Computed values

- AlIrF6 (R-3): r2SCAN strongest infrared line 590 cm-1, strongest infrared line's intensity 1311 km/mol, total infrared intensity 2805 km/mol, highest polar longitudinal frequency 732 cm-1
- monoclinic Sr₂IrNbO₆ (C2/m): r2SCAN static dielectric constant 22.1
- pseudobrookite-type FeTi₂O₅, evaluated at temperature T = 300 K: r2SCAN+U frequency below which heat is carried (50%) 72 cm-1, frequency below which heat is carried (90%) 261 cm-1
- rhombohedral HgP₂ (R3m): r2SCAN + spin-orbit coupling (remark: The undoped crystal's own electrons and holes change the coefficient by 10 μV/K or more up to 10¹⁸ per cm³ at 600 K and up to 10¹⁹ at 900 K, and the second set's often at heavier doping and lower temperature too. Those values, of which some even have their sign reversed, hang on the gap, and on giving electrons and holes the same relaxation time. r2SCAN usually makes a gap too narrow. HSE06 gives these bands a gap of 0.66 eV) undoped Seebeck coefficient (a, 600 K) -208 μV/K, undoped Seebeck coefficient (a, 900 K) -118 μV/K, undoped Seebeck coefficient (c, 600 K) -397 μV/K, undoped Seebeck coefficient (c, 900 K) -180 μV/K
- pyrargyrite (Ag₃SbS₃) (R3c): r2SCAN + spin-orbit coupling undoped Seebeck coefficient with scattering by density of states (600 K) 470 μV/K, undoped Seebeck coefficient with scattering by density of states (900 K) 396 μV/K
- orthorhombic Ag₂CdSnS₄ (Pmn2₁): r2SCAN+rVV10 volume 24.2 Å³/atom
- monoclinic CaNi₃(P₂O₇)₂ (P2₁/c), evaluated at temperature T = 600 K: r2SCAN+U frequency below which heat is carried (50%) 69 cm-1, frequency below which heat is carried (90%) 203 cm-1
- tetragonal V₃B₂ (P4/mbm), evaluated at temperature T = 300 K: r2SCAN (remark: metallic, and in good metals electrons carry most of the heat; the lattice part leaves out scattering by electrons, so may be too high) electronic thermal conductivity by Wiedemann Franz at 300 K 75 W/(m K), lattice thermal conductivity 120 W/(m K), isotopically pure lattice thermal conductivity 120 W/(m K), lattice thermal conductivity in 100 nm grains 41 W/(m K), lattice thermal diffusivity 40 mm²/s, isochoric heat capacity 3.03 MJ/(m³ K), heat capacity weighted anharmonic linewidth percent of frequency 0.21
- rhombohedral YScO₃ (R3̄), evaluated at temperature T = 600 K: r2SCAN frequency below which heat is carried in 100 nm grains (50%) 85 cm-1, frequency below which heat is carried in 100 nm grains (90%) 270 cm-1
- monoclinic SrGa₂O₄ (P2₁/c), mobile electrons: HSE06 Seebeck coefficient at 900 K (doping 1e+18 per cm³) -512 μV/K, Seebeck coefficient at 900 K (doping 1e+19 per cm³) -316 μV/K, Seebeck coefficient at 900 K (doping 1e+20 per cm³) -139 μV/K
- HfTi2N4 (Cmcm): r2SCAN (remark: has imaginary modes; without LO-TO splitting) highest zone-center phonon 731 cm-1
- Sr6BiAl(BO3)6 (R-3): r2SCAN energy above hull 0.0 meV/atom, cohesive energy 6.21 eV/atom, density 4.68 g/cm³, formation energy with spin-orbit coupling -2.913 eV/atom